First-principles data

crystal  symmetry  method  result  measured
Zr4C3As  #194  DFT-r2SCAN  formation energy from the elements -1.08 eV atom⁻¹  -
CaY2Se4  #74  r²SCAN+rVV10  elastic shear modulus 32.7 GPa; Young's modulus (Y) 79.9 GPa; lateral contraction ratio ν 0.22; crystal density 4.54 g cm⁻³; K 47.9 GPa; universal anisotropy index A^U 0.32  CaY2Se4 (Yb3Se4 type): density 4.47 g/cm³ (X-ray)
Hf6MoIr5  #65  DFT-r2SCAN  colour parameter L* 75; a* -1; yellowness (b*) 2; C*ab 3  -
La6NiZn5  Immm  DFT-r2SCAN  ε1 at 633 nm -3.0; imaginary part of the relative permittivity at 633 nm 22  -
SrAu2Ga  #166  DFT-r2SCAN  Bader volume averaged over Sr sites 19.9 Å^3; Bader volume averaged over Au sites 28.5 Å^3; Bader volume averaged over Ga sites 17.9 Å^3  -
YNbPt6  #123  DFT-r2SCAN  formation energy from the elements -0.89 eV atom⁻¹  -
Tb7RhBr12  R-3  r²SCAN+rVV10  energy spacing of the two uppermost valence bands 0.00 eV  -
bismuth tantalate (BiTaO4)  #8  DFT-r2SCAN  Bi 6s orbital occupancy per atom 1.7; occupied Bi 6s band center relative to the valence band maximum -8.11 eV; Bi 6p orbital occupancy per atom 1.3; occupied Bi 6p band center relative to the valence band maximum -3.48 eV; Ta 5d orbital occupancy per atom 2.3; occupied Ta 5d band center relative to the valence band maximum -3.85 eV  -
SrGa3Sn  #44  DFT-r2SCAN  Ga 4s orbital occupancy per atom 1.2; centre of gravity of the occupied Ga 4s states with respect to the Fermi energy -6.41 eV; Ga 4p orbital occupancy per atom 2.2; centre of gravity of the occupied Ga 4p states with respect to the Fermi energy -3.59 eV; Sn 5s orbital occupancy per atom 1.3; centre of gravity of the occupied Sn 5s states with respect to the Fermi energy -7.95 eV  -
KNaTcBr6  #163  r²SCAN+rVV10  avg. spin mag. moment per Tc (own + induced) 3 μ_B  -
CsPb2TiCl8  P-1  DFT-HSE06  computed Eg 2.58 eV  -
SrAm2Ti2O7  I4/mmm  r²SCAN+U  net magnetization 0.00 μ_B/atom  -
K3CrO3F3  R3  DFT-r2SCAN  electron effective mass 5.90 m0  -
Mn4CoGaN2  P-6m2  DFT-r2SCAN  Bader volume averaged over Mn sites 10.1 Å^3; Bader volume averaged over Co sites 14.7 Å^3; Bader volume averaged over Ga sites 16.8 Å^3; Bader volume averaged over N sites 9.7 Å^3  -
YPd4In6  #121  DFT-r2SCAN  imaginary part of the dielectric constant due to interband transitions at 3 eV 13; imaginary part of the dielectric constant due to interband transitions at 5 eV 5.9  -
K2Ag2HfTe4  #21  r²SCAN+rVV10  Bader volume averaged over K sites 23.7 Å^3; Bader volume averaged over Ag sites 24.2 Å^3; Bader volume averaged over Hf sites 16.5 Å^3; Bader volume averaged over Te sites 46.1 Å^3  -
Cs2HgSb4S8  #2  r²SCAN+rVV10 shifted to the HSE06 gap  refractive index extrapolated to infinite wavelength 2.48; high-frequency dielectric constant ε∞ 6.15; refractive index n (λ = 589 nm) 2.71; birefringence Δn at long wavelengths 0.164; double refraction for 589 nm light 0.226; threshold energy for direct absorption of 1 per micrometer 2.68 eV  -
SrCeO2Br  #36  r²SCAN+U  magnitude of CQ(O) 0.562 MHz; maximum oxygen nuclear quadrupole resonance (NQR) frequency 0.166 MHz; principal EFG component Vzz at the Br site -4.61 ×10²¹ V/m²; electric field gradient asymmetry η at the bromine nucleus 0.04; magnitude of CQ(Br) 34.4 MHz; maximum bromine nuclear quadrupole resonance (NQR) frequency 17.2 MHz  -
Pd4Au3Bi2  #12  DFT-r2SCAN  imaginary part of the dielectric constant due to interband transitions at 3 eV 13; imaginary part of the dielectric constant due to interband transitions at 5 eV 7.2  -
LiNiOF2  #14  DFT-HSE06  computed direct gap Eg^dir 4.83 eV  -
Ba6Ag5Ga  #71  DFT-r2SCAN  Ba 5p orbital occupancy per atom 6.0; centre of gravity of the occupied Ba 5p states with respect to the Fermi energy -14.29 eV; Ag 4d orbital occupancy per atom 9.9; centre of gravity of the occupied Ag 4d states with respect to the Fermi energy -4.83 eV; Ga 4s orbital occupancy per atom 1.7; centre of gravity of the occupied Ga 4s states with respect to the Fermi energy -5.53 eV  -
AgO  P42/mmc  DFT-r2SCAN  reflectance at 450 nm 32 %; reflectance at 550 nm 21 %; reflectance at 633 nm 10 %; reflectance at 650 nm 7 %  -
Sr2PdCuP2  #187  DFT-r2SCAN  elastic shear modulus 43.8 GPa; Young's modulus (Y) 110 GPa; lateral contraction ratio ν 0.26; crystal density 5.26 g cm⁻³; K 74.3 GPa; universal anisotropy index A^U 0.18  -
Hf4PdGa  #97  DFT-r2SCAN  imaginary part of the dielectric constant due to interband transitions at 3 eV 14; imaginary part of the dielectric constant due to interband transitions at 5 eV 6.9  -